HSE06+D3 gives 2H-tungsten(IV) selenide (space group P63/mmc) (+3.6% shear strain between [11-20] and [1-100]) a mean nearest-neighbor separation of 2.501 angstrom, a distance from selenium to the closest atom in its first coordination shell of 2.501 angstrom and a longest Se–neighbour distance in the first coordination sphere of 2.528 angstrom. r²SCAN gives Fr2NaGaCl3F3 (space group Fmm2) a theoretical density of 4.717 g cm⁻³, a mean nearest-neighbor separation of 2.395 angstrom, an a of 10.17 angstrom, a length of lattice vector b of 10.30 angstrom, a c-axis length of 9.442 angstrom and an avg. NN distance (F) of 1.870 angstrom. r2SCAN+rVV10 predicts that Sn2Se3 (tin sesquiselenide) (space group R-3m) has a density of states within about 0.2 eV of the Fermi energy of 0.317 states/eV per atom. BLYP gives ordered Cd1.5Zn0.5Au (space group P4/mmm) (remark: doubtful: it relaxed to a cell whose proportions differ from the given one's by over 8%) an E_form of -0.12 eV per atom. GGA-PBEsol gives Cd4Hg2S3Se3 (space group Cm) a volume per atom of 26.6 Å³ per atom. GGA-PBEsol predicts that Cs2Na2Mg4SbAs3 (space group I4mm) (-3.6% biaxial strain in the (001) plane) (remark: doubtful) has a relative permittivity εr (electronic contribution, averaged over directions) of 7.568 and a static refractive index n(0) averaged over directions of 2.751. GGA-PBEsol predicts that K3BO3 (space group P63/m) (on the lattice of Tl3BO3) has a total (electronic + ionic) dielectric constant of 3.9. HSE06 gives ordered In0.5Al0.5N (space group R3m) a computed direct gap Eg,dir of 1.945 eV. As measured, In0.5Al0.5N (alloy, wurtzite, P63mc) has an optical gap of 2.56 eV (film, sputtered on sapphire, degenerate n-type 10^20-10^21 cm-3, Burstein-Moss shifted). GGA-PBEsol gives AgGeNO (space group Pmmn) a volume per atom of 11.6 Å³ per atom. MS-B86bl gives InGaPAs (space group R3m) (-1.5% biaxial strain in the (0001) plane) a computed bandgap energy of 0.16 eV. HSE06 gives Mg2BeHgTe4 (space group P-42m) a volume per atom of 30.9 Å³ per atom. r²SCAN gives Ge7S5SeTe (space group R3m) (remark: doubtful: it relaxed to a cell whose proportions differ from the given one's by over 8%) an E_form of -0.15 eV per atom. r²SCAN gives perovskite Ti3AlC a density of states within about 0.2 eV of the Fermi energy of 0.560 states/eV per atom. GGA-PBEsol predicts that Au4Al3 (space group I4/mmm) (+3.6% shear strain between [110] and [001]) (remark: without LO-TO splitting) has a top zone-centre optical mode of 350 1/cm. WC gives W2IrCo (space group P4/mmm) a density of states within about 0.2 eV of the Fermi energy of 0.606 states/eV per atom and a Fermi velocity averaged over the Fermi surface of 5.028 10⁵ m/s. HSE06 gives TiAl3 (titanium trialuminide) (space group P-1) a volume per atom of 15.7 Å³ per atom. HISS+SOC predicts that In2GaAlAs4 (space group Amm2) (on the lattice of In2GaAlSb4) (remark: doubtful: the gap is so narrow that the bands may be crossed or inverted) has a computed direct gap Eg,dir of 0.112 eV. HSE06 gives SrAg4 (space group I4/mmm) an E_form of -0.12 eV per atom. optB88-vdW gives RhAl5 (space group P-62m) a computed bandgap energy of 0.00 eV. EAM (force field) gives TiTa2Mo3 (space group P4/mmm) a lowest optical phonon frequency at Γ (imaginary shown as negative) of 83.52 1/cm. HSE06 gives CuAuAl2S4 (space group I-4) a highest phonon frequency at q = 0 for the cell used in the calculation of 455.1 1/cm and a hole effective mass (harmonic mean over directions) of 0.934 m₀. r²SCAN gives ZrTi2Ni3Si3 (space group P3m1) (+3% biaxial strain in the (0001) plane) (remark: doubtful) a relative permittivity εr (electronic contribution, averaged over directions) of 19.71 and a static refractive index n(0) averaged over directions of 4.440. r²SCAN predicts that Al4Sb3Se (space group Pmm2) (on the lattice of Sc4Sb3Se) has a lowest optical phonon frequency at Γ (imaginary shown as negative) of -98.28 1/cm. GGA-PBEsol predicts that Zn3NCl2I (space group Pm) (remark: doubtful) has a hole effective mass (harmonic mean over directions) of 0.457 m₀. LDA predicts that Cd3HgTl4Cl4 (space group I-42m) (remark: doubtful: it includes the strain energy of another functional's geometry) has an E_form of -0.54 eV per atom. LDA predicts that SnPtS3Te (space group P3m1) (remark: doubtful: it relaxed to a cell whose proportions differ from the given one's by over 8%) has a volume per atom of 20.8 Å³ per atom. SevenNet-0 (machine-learned potential) gives CrGaNbVO8 (space group Cm) a bulk modulus K of 85 GPa. HISS gives Zn2TiSe2S2 (space group Fmm2) a volume per atom of 23.5 Å³ per atom. GGA-PBEsol gives WMoN2 (space group P3m1) an a of 2.904 angstrom, a c-axis length of 6.312 angstrom, a theoretical density of 11.09 g cm⁻³ and a mean nearest-neighbor separation of 1.978 angstrom. r²SCAN gives Hf2TiAlC4 (space group Pmmm) a density of states within about 0.2 eV of the Fermi energy of 0.327 states/eV per atom. HSE06 gives BaPtWO6 (space group P312) a lowest optical phonon frequency at Γ (imaginary shown as negative) of 85.37 1/cm. optB88-vdW gives Bi2Pt (space group Fm-3m) (remark: doubtful) a Fermi velocity averaged over the Fermi surface of 7.993 10⁵ m/s.